Calculated properties

At the r2SCAN+rVV10 level, a gain peak (mostly the antisymmetric C-H stretch of CH3 bonded to C) in the infrared difference spectrum (after less before, reacting groups only, field normal to the surface, 20 cm-1 line width) of the step O-H* + Si(nPr)Cl3 → O-Si(nPr)Cl2* + HCl on amorphous SiO2 with 4.1 OH per nm² (1.5 nm² cell) (remark: not checked against measurements; one small patch, and a learned potential made the glass; the product may have lower forms) shows an infrared intensity per cell of a single line as high as the gain peak of 17 km/mol.
At the r2SCAN+rVV10 level, a gain peak (mostly the antisymmetric deformation of CH3 bonded to N; the lower in wavenumber of 2 such) in the infrared difference spectrum (after less before, reacting groups only, field normal to the surface, 20 cm-1 line width) of the step Si-H* + Hf(NEtMe)4 → Si-Hf(NEtMe)3* + HNEtMe on H-terminated Si(111) (one H per surface Si atom) (in-plane cell area of 1.2 nm²) (remark: not checked against measurements; this method's intensities are noisy on Si and Ge, and weak ones by twofold or more; the product may have lower forms) shows an infrared intensity per cell of a single line as high as the gain peak of 8.3 km/mol.